{"compound": "LaRuIn", "space_group": "C2/m", "method": "r²SCAN", "reflectance trough wavelength [nm]": 690, "reflectivity at the dip wavelength [%]": 44}
{"compound": "Ca3Y4S8", "space_group": "C2/m", "method": "r²SCAN", "reflectance trough wavelength [nm]": 670, "reflectivity at the dip wavelength [%]": 3}
{"compound": "gold aluminum bromide AuAlBr5", "space_group": "C2/c", "method": "r²SCAN+rVV10", "reflectance trough wavelength [nm]": 540, "reflectivity at the dip wavelength [%]": 8}
{"compound": "InTeS", "space_group": "Cmcm", "method": "r²SCAN+rVV10", "reflectance trough wavelength [nm]": 710, "reflectivity at the dip wavelength [%]": 27}
{"compound": "intermetallic Ti4WCo3", "space_group": "P4/mmm", "method": "r²SCAN", "reflectance trough wavelength [nm]": 600, "reflectivity at the dip wavelength [%]": 51}
{"compound": "intermetallic Sc4Au2ZnGa", "space_group": "R-3m", "method": "r²SCAN", "reflectance trough wavelength [nm]": 720, "reflectivity at the dip wavelength [%]": 36}
{"compound": "intermetallic V3Mn", "space_group": "Cmcm", "method": "r²SCAN", "reflectance trough wavelength [nm]": 460, "reflectivity at the dip wavelength [%]": 52}
{"compound": "Ca2ScPt3Ge4", "space_group": "P-4m2", "method": "r²SCAN", "reflectance trough wavelength [nm]": 720, "reflectivity at the dip wavelength [%]": 47}
{"compound": "yttrium copper silver phosphide YCu2AgP2", "space_group": "P-3m1", "method": "r²SCAN", "reflectance trough wavelength [nm]": 460, "reflectivity at the dip wavelength [%]": 39}
{"compound": "yttrium nickel silicide YNiSi", "space_group": "P-6m2", "method": "r²SCAN", "reflectance trough wavelength [nm]": 400, "reflectivity at the dip wavelength [%]": 20}
{"compound": "intermetallic BaAu4Ga2Al", "space_group": "R-3m", "method": "r²SCAN", "reflectance trough wavelength [nm]": 480, "reflectivity at the dip wavelength [%]": 63}
{"compound": "intermetallic LaMg6Ga2", "space_group": "P4/mmm", "method": "r²SCAN", "reflectance trough wavelength [nm]": 670, "reflectivity at the dip wavelength [%]": 68}